Computed values

Within HSE06-D3(BJ)//r2SCAN+rVV10 with a ωB97M-V cluster correction, the reaction O-Si(SiCl3)Cl2* + H2O → O-SiCl2(OH)* + SiHCl3 (co-reactant's ligand exchange; following O-H* + Si2Cl6 → O-Si(SiCl3)Cl2* + HCl; the grafted Si is bonded to one O of the surface; SiCl3 = trichlorosilyl) on α-cristobalite SiO₂(101) at a hydroxyl coverage of 4.9 nm⁻² (one OH per silanol Si) (cell area 1.63 nm²) (remark: r2SCAN+rVV10 missed its lab check on barriers; a higher saddle may lie on the way; other bonds change too) is found to have a ΔE‡ relative to the adsorbed reactants of 1.79 eV, a transition-state energy relative to the separated reactants of 1.11 eV and a reverse energy barrier from the product state before desorption of 2.61 eV.